{"compound": "α-cristobalite SiO2(101) with 4.9 single silanols per nm²", "system": "reaction O-H* + Ru(EtCp)2 → O-Ru(EtCp)* + EtCpH (Ru(EtCp)2 = bis(ethylcyclopentadienyl)ruthenium) at a full inhibitor layer of (dimethylamino)trimethylsilane (bound by SiMe3(NMe2) + H* → SiC3H9* + C2H7N; 2.5 per nm²), 1.63 nm² cell", "method": "optB88-vdW//r2SCAN+rVV10", "remark": "not checked against measurements; a higher saddle may lie on the way", "transition-state energy (relative to the separated reactants) [eV]": 2.80, "activation barrier (from the adsorbed state) [eV]": 3.64}